Computed values

* GaPtRh6 (C2/m, No. 12), neutral point defect Ga_Pt, 32-atom supercell: optB88-vdW density of states N(E) averaged over approximately EF ± 0.4 eV 1.167 states/eV per atom